DFT results

Within HSE06, tetragonal Rh2CuAl (P4mm, tetragonal) is found to have a min. optical phonon freq. at Γ (imag. as negative) of 143.1 1/cm. δ-tungsten mononitride (P-6m2, hexagonal) (-1% biaxial strain in the (10-10) plane) was studied in PBEsol, where its min. optical phonon freq. at Γ (imag. as negative) equals 486.6 1/cm. Within r2SCAN+rVV10, orthorhombic Cd4ZnSe2Te3 (Imm2, orthorhombic) is found to have an enthalpy of formation of -0.59 eV atom⁻¹. Within HISS, monoclinic Rh4As4SO3 (Cm, monoclinic) (remark: doubtful) is found to have a direction-averaged hole mass m_h (harmonic mean) of 1.192 mₑ. Within TASK, AlB2N3 (Imm2) (+2% biaxial strain in the (010) plane) is found to have a calculated min. direct gap of 4.722 eV. Within PET-MAD-S 1.6 (machine-learned potential), Li2BaAsP (I4mm) is found to have an enthalpy of formation of -1.04 eV atom⁻¹. Within r2SCAN, orthorhombic Hf4CN3 (Pmmm, orthorhombic) (remark: without LO-TO splitting) is found to have a highest Γ-point phonon frequency of 618 1/cm. Cd2Mg2S3Se (Amm2) was studied in r2SCAN, where its calculated energy gap equals 2.18 eV. monoclinic Ru2RhAl (P2/m, monoclinic) was studied in HSE06 (remark: doubtful: it includes the strain energy of another functional's geometry), where its enthalpy of formation equals -0.28 eV atom⁻¹. Within PBEsol, monoclinic MgAl2Se2S2 (P2, monoclinic) is found to have a K_0 of 45 GPa. orthorhombic TiNb2 (Cmcm, orthorhombic) was studied in HISS, where its near-Fermi-level density of states (DOS, window half-width ≈ 0.2 eV) equals 0.945 states/eV per atom. Within PET-MAD-S 1.6 (machine-learned potential), Sc3Al2GaN6 (P3m1) is found to have an enthalpy of formation of -1.54 eV atom⁻¹.